{"formula": "molybdenum in place of an tantalum atom in amorphous Ru50Ta50", "case": "mean over sites", "xc": "r2SCAN", "remark": "not checked against measurements; a learned potential made the glass; only 2 sites gave a value", "energy of substitution with Mo and Ta chemical potentials taken from the bulk elements [eV]": 0.54}